Simulation summary

According to HISS, a regular O atom near the interface of Al2O3 on cation-terminated In0.5Ga0.5As(001) (1.5 Å into the amorphous Al2O3 from interface 2, the lower cation-terminated (001) face of In0.5Ga0.5As against Al2O3, total charge +1, reaction: H in a bond of the channel → H on the interface's O) (remark: one path at one site in one model; the bonds that change differ from those named; not checked against measurements) has a forward activation energy of 1.16 eV.

At the PBEsol level, S_i in bromellite (beryllium monoxide) (ground-state configuration along the migration path) (remark: not checked against measurements) shows a trace of the relaxation volume tensor for q = -2, E_F at the VBM of 30.5 Å^3 and a relaxation volume of the defect with charge -2, electron chemical potential at the CBM of 15.1 Å^3.

At the LDA on r2SCAN+rVV10 geometries level, a freestanding HfO2 membrane with (100) faces and 6 cation layers, derived from the antipolar orthorhombic Pbca polymorph (hkl in the 10.0 × 5.2 × 5.0 Å cell setting, 1 NH3/26 Å² adsorbed on each face) (remark: not checked against measurements; the bare film is only metastable) shows an E_ads per NH3 on the clean slab (negative if exothermic) of -1.965 eV.

According to PBEsol on r2SCAN geometries, Li_Al in gold dialuminide (AuAl2) (space group No. 225) (remark: not checked against measurements) has a solution energy of Li relative to bulk Li and bulk Al of 0.20 eV.

According to RPBE//rev-vdW-DF2, the reaction Hf(MeCp)2(NH2)* → Hf(MeCp)2(NH)* + H* on Hf/N-terminated HfN(100) has a forward barrier E_a,fwd, referenced to the adsorbed reactant of 1.37 eV.

According to harmonic transition-state theory on rev-vdW-DF2, Al(C2H5)3(ads) → Al(C2H5)2(ads) + C2H5(ads) on RhAl(110) (Al/Rh termination, Al precoverage 15.8 nm⁻²) (1.01 nm² surface supercell) (remark: this method missed its lab check on clean surfaces' barriers; the surface itself rearranges; may be too fast, as any rise to the separated fragments isn't counted) has a log₁₀ of the forward rate constant k_f (s⁻¹) at 200 °C of 12.7, a log₁₀ of the forward rate constant k_f (s⁻¹) at 300 °C of 12.7, a log₁₀ of the forward rate constant k_f (s⁻¹) at 400 °C of 12.7 and a log10 of the probability of reaction per surface impingement from the gas at 300 °C of 0.0.

According to ωB97M-V/SMD//B3LYP-D4, SiF3–NHSi(CH3)3 + H2O (aqueous Si–N cleavage, SiCN cluster model) (extra explicit H2O: 3, medium: pure water, mechanism: associative) (remark: this method missed its lab check; the change with temperature is unreliable; rough, as its top isn't a saddle; ωB97M-V's Si-N barriers are far below those from measured etch rates) has a Gibbs free energy barrier at 80 °C (largest rise from the reactants or any preceding minimum) of 36.2 kJ mol⁻¹, a log10(k_Eyring/s⁻¹) per bond at 80 °C in pure water of 7.5, a Gibbs free energy barrier at 160 °C (largest rise from the reactants or any preceding minimum) of 51.4 kJ mol⁻¹ and a log10(k_Eyring/s⁻¹) per bond at 160 °C in pure water of 6.8.

According to r2SCAN+rVV10, a shorted capacitor of wurtzite AlN (0001) between MoSi2(110) electrodes (8 cation planes thick, tetragonal MoSi2 strained to fit the film, abrupt single-domain model, polarized from bottom to top, with one N vacancy in the outermost layer at the bottom interface, one per 75 Å², neutral cell, planes counted from the interface that the polarization points away from) (remark: not checked against measurements; an electrode reconstructed) has an out-of-plane polar cation–anion displacement δ_z in cation plane 1 of 0.56 Å, an out-of-plane polar cation–anion displacement δ_z in cation plane 2 of 0.59 Å, an out-of-plane polar cation–anion displacement δ_z in cation plane 3 of 0.59 Å, an out-of-plane polar cation–anion displacement δ_z in cation plane 4 of 0.59 Å, an out-of-plane polar cation–anion displacement δ_z in cation plane 5 of 0.59 Å and an out-of-plane polar cation–anion displacement δ_z in cation plane 6 of 0.59 Å.

According to binary-encounter-Bethe (BEB) theory on G0W0 levels//ωB97X-D3(BJ), gaseous GaCl(OMe) (name: chloro(methoxo)gallium) (remark: not checked against measurements) has a total cross section for ionization by electron impact at 70 eV of 11.2 Å², a total cross section for ionization by electron impact at 100 eV of 11.0 Å², a total cross section for ionization by electron impact at 200 eV of 9.04 Å², a total cross section for ionization by electron impact at 500 eV of 5.59 Å² and a total cross section for ionization by electron impact at 1000 eV of 3.50 Å².

At the optB88-vdW//rev-vdW-DF2 level, dissociation of adsorbed SiHCl3 into SiCl3* and H* on Si-terminated MoSi2(112) (tetragonal phase) bearing 1.8 C6H6 per nm² (1.65 nm² surface supercell) (remark: the same calculation in rev-vdW-DF2 missed its lab check on clean surfaces' barriers; only an estimate, as no saddle converged; the clean surface's cell may differ in width) shows a TS energy shift, covered minus clean surface, gas-referenced of -0.25 eV.

At the PBE0-D3(BJ)/SMD//B3LYP-D4 level, the B(OH)2-OSi(OH)3 + HF reaction in water (B–O cleavage, borosilicate glass cluster model) (4 extra explicit H2O, [etchant] = 1 M, associative pathway) (remark: this method missed its lab check; the change with temperature is unreliable) shows a common logarithm of the transition-state theory (TST) rate per bond per second in 1 molar etchant at 80 °C of 3.9.

At the r2SCAN with semicore states level, an In atom (bonded to 6 O at 2.04 to 2.41 Å) in amorphous 1:2:1 indium-gallium-zinc oxide (pristine structure from quench run 8) (remark: such values missed their lab check, which had only other elements; a learned potential made the glass) shows a ¹¹⁵In nuclear quadrupole coupling constant (C_Q) of -333 MHz.